First-principles data

| Formula | System | Theory | Result |
|---|---|---|---|
| bare Ru(0001) | reaction Ru(tmm)(CO)3 → C7H5O3Ru* + H* (by C-H scission; Ru(tmm)(CO)3 = tricarbonyl(trimethylenemethane)ruthenium) at a full inhibitor layer of 1-hexyne (bound by BuCCH → C6H9* + ½ H2; 6.3 per nm²), less one molecule per cell,, 1.57 nm² cell | r²SCAN+rVV10 | reacting C-H distance at the transition state 1.64 Å; reacting H-Ru distance at the transition state 1.62 Å; reacting C-Ru distance at the transition state 2.44 Å |
| Mo(110) (clean surface) | reaction Hf(NMe2)4 → C8H23HfN4* + H* (by C-H scission; Hf(NMe2)4 = tetrakis(dimethylamido)hafnium) at a full inhibitor layer of butanal (bound by butanal → C4H7O* + ½ H2; 5.9 per nm²), 1.54 nm² cell | r²SCAN+rVV10 | reacting C-H distance at the transition state 1.76 Å; reacting H-Mo distance at the transition state 2.01 Å; reacting C-Mo distance at the transition state 3.21 Å |